Computed values

1. TaNbN2 (P-6m2): GGA-PBEsol bulk elastic modulus 354 GPa
2. Sn3PbI8 (P-3m1): PBE+D3(BJ) bulk elastic modulus 14 GPa
3. Sb4Te5Se (Pm): PBE+D3(BJ) bulk elastic modulus 39 GPa
4. Zr5AuSn3 (P63/mcm): PET-OMat-S (machine-learned potential) bulk elastic modulus 107 GPa
5. VCoNiSi3 (R3m): MACE-MPA-0 (machine-learned potential) bulk elastic modulus 157 GPa
6. Hf2V2CN3 (C2/m): GGA-PBEsol bulk elastic modulus 271 GPa
7. Ni2Cu2Al3 (C2/m): MACE-MPA-0 (machine-learned potential) bulk elastic modulus 134 GPa
8. BaZrAl4Si2Ge2 (P2/m): MACE-MPA-0 (machine-learned potential) bulk elastic modulus 68 GPa